DFT results

- alpha-Al$_{2}$O$_{3}$, Ag at the Al position, charge 0, spin 1, about C3 symmetry, nucleus: Al with 6 O at 1.86 to 1.99 Å, 2.72 Å from the atom with the most spin: r2SCAN on HSE06 geometries (remark: the isotropic part lacks core polarization) isotropic ²⁷Al HFCC -4.92 MHz, ²⁷Al anisotropic hyperfine constant b (A∥ = a + 2b) 0.46 MHz
- wurtzite AlN [P63mc], Mg on Al's site next to Zr on Al's site, charge -1, spin 1/2, about Cs symmetry, nucleus: Al with 4 N at 1.84 to 1.90 Å, 3.25 Å from the atom with the most spin, mean of 2 alike: r2SCAN on HSE06 geometries (remark: the isotropic part lacks core polarization) isotropic ²⁷Al HFCC 16.1 MHz, ²⁷Al anisotropic hyperfine constant b (A∥ = a + 2b) 1.27 MHz
- ferroelectric orthorhombic HfO$_{2}$, Al at the Hf position complexed with Al at the Hf position, charge -1, spin 1/2, about C1 symmetry, nucleus: Al with 6 O at 1.86 to 2.03 Å, part of the defect, 1.86 Å from the atom with the most spin: DD-PBE0 on HSE06 geometries (remark: this charge is never the stable one; the electron may be partly the host's own; the isotropic part lacks core polarization) isotropic ²⁷Al HFCC -30.2 MHz, ²⁷Al anisotropic hyperfine constant b (A∥ = a + 2b) 1.29 MHz